formula, symmetry, case, functional, remark, result
stibnite Sb2S3, Pnma, "Ge on Sb's site, on the 4c site with 5 S neighbours at a mean 2.70 Å", r²SCAN+rVV10 with HSE06 band edges, this method missed its lab check, charge-state transition level (+/-) referenced to the VBM 0.68 eV; charge-state transition level (+/-) under the CBM 1.15 eV
rutile titanium(IV) oxide, -, "Zn at the Ti position (ZnTi), spin magnetic moments of 0 and 1 μB in charge states 0 and -1, respectively, metastable in charge state -1", DFT-HSE06, one charge is never the lowest (negative U); depends on the cell's size, charge-state transition level (0/-) referenced to the VBM 3.06 eV; charge-state transition level (0/-) under the CBM 0.36 eV
amorphous Zn₂SiO₄ with one added Ir atom, -, "ground-state site in each structural model, averaged over models", PBEsol on r²SCAN geometries, not checked against measurements; a learned potential made the glass, charge-state transition level (3+/2+) referenced to the VBM 0.66 eV; charge-state transition level (2+/+) referenced to the VBM 1.07 eV; charge-state transition level (+/-) referenced to the VBM 2.23 eV
elemental silicon, -, "substitutional Al dopant paired with a substitutional Se dopant (AlSi–SeSi), N↑ − N↓ equivalent to 0 μB at q = +1 and 1 μB at q = 0", DD-r²SCAN, -, charge-state transition level (+/0) referenced to the VBM 0.86 eV; charge-state transition level (+/0) under the CBM 0.29 eV